1. LuPtSn (space group P31m), neutral lutetium vacancy, 27-atom cell: PBEsol density of states within about 0.4 eV of the Fermi level 0.446 states/eV per atom
2. CdHgS2 (space group I-42d), (110) surface plane, 4.1 Å film: HISS ionization energy 6.60 eV
3. Bi3InSb2Te9, isolated sheet: vdW-DF-cx (remark: doubtful) ionization energy 5.24 eV
4. TiW7 (space group P4/mmm), neutral interstitial oxygen atom, 32-atom cell: r2SCAN largest shift of a host atom 0.304 Å
5. MgY3N, (10-10)-oriented film, about 8 Å thick ({211} on the underlying cubic axes), with Sc for the outermost Y: PBEsol work function 3.10 eV
6. Mn3Fe4Co (space group Pmm2): LDA theoretical band gap 0.00 eV
7. MgVO3 (space group Cmcm), nickel-on-vanadium substitution, 16.7% Ni: PBEsol (remark: doubtful: the moment doesn't fit the electron count, so bands are partly filled on this k-mesh) net spin moment of the cell 6.044 μB, largest spin moment on one atom 1.612 μB
8. Sc6Ir5Pt (space group Cmmm), (010) surface plane, 19.9 Å film: r2SCAN density of states within about 0.2 eV of the Fermi level 0.541 states/eV per atom
9. KBi2SbO6 (space group R3), arsenic-on-antimony substitution, 1 in 4: HISS (remark: doubtful: the cells may differ in a second way, such as a distortion that only some of them made, so their differences needn't come from the stated change) theoretical widest gap near the Fermi level 4.877 eV, theoretical gap between filled and empty levels 4.877 eV
10. LaMnRuP2 (space group I-4m2), (100) surface plane, 4.0 Å film: PBEsol+DMFT largest lasting moment of a d shell in the paramagnet 2.420 μB, largest instantaneous moment of a d shell 2.842 μB
11. Pb6STe5 (space group P-3m1): optPBE-vdW hole mass (harmonic mean over directions) 0.136 m_e
12. Ba2AuZn3 (space group Fmmm), cadmium-on-gold substitution, 1 in 4: r2SCAN lattice constant a 9.255 Å, lattice constant b 9.195 Å, lattice constant c 16.04 Å, mean distance from the doped site to its 3 nearest neighbours 2.767 Å, change in volume per atom 1.218 %
13. Lu2S3O (space group Cm): MACE-MPA-0+D3(BJ) (machine-learned potential) elastic Debye temperature 242.3 K
14. ZnTeMoO6 (space group P2_12_12): r²SCAN+D3(BJ) theoretical widest gap near the Fermi level 3.293 eV, theoretical gap between filled and empty levels 3.293 eV
15. Cs2SrSn2S4 (space group C2/m), (100) surface plane, 7.9 Å film: HSE06 surface energy 0.12 J/m2
16. RuRh8 (space group I4/mmm): MS0 theoretical band gap 0.00 eV
17. InGa2AlSe4 (space group P3m1), Hg substituting for Al (next to 1 In and 3 Se), 1 in 6: rVV10 (remark: doubtful) net spin moment of the cell 0.088 μB, largest spin moment on one atom 0.007 μB
18. Ba2HfOS3 (space group Immm), (010) surface plane, 7.5 Å film: HSE06 theoretical smallest direct gap 2.047 eV
19. Ga3BN3P (space group P3m1), (11-20) surface plane, 6.4 Å film: WC ionization energy 5.18 eV
20. Zr2Ir3PtSi4 (space group P-4m2), neutral iridium antisite on the zirconium site, 40-atom cell: r2SCAN mean outward shift of the defect site's first shell of neighbours -0.021 Å, largest shift of a host atom 0.148 Å
21. SrMgSn (space group Pnma): r²SCAN+rVV10 (remark: doubtful: it includes the strain energy of another functional's geometry) formation energy -0.67 eV/atom
22. K2TlBr3 (space group Immm), (010) surface, 16.3 Å film: TASK electron affinity 0.41 eV
23. ZrS2 (space group R-3m), isolated sheet, 1 layer: LDA hole mass (harmonic mean over directions) 0.229 m_e
24. MnCo3 (space group R-3m), (0001) surface, 9.9 Å film: MACE-MPA-0 (machine-learned potential) surface energy 2.07 J/m2